rhombohedral WO3 [R-3c, rhombohedral] by DFT-PBE → frequency of the lowest Γ-point optical mode (negative values denote imaginary frequencies) -269.6 cm^-1
cubic LiScAuSn [F-43m, cubic] by DFT-PBEsol → frequency of the lowest Γ-point optical mode (negative values denote imaginary frequencies) 110.7 cm^-1